First-principles data

Within r²SCAN, the (010) surface of MnAl7Nb8O31F in Pm is found to have a surface energy σ of 1.04 J m⁻².

A (11-20)-oriented surface of silver gold scandium oxide (AgAu3Sc4O8) in R-3m was studied in GGA-PBEsol, where its surface energy σ equals 0.99 J m⁻².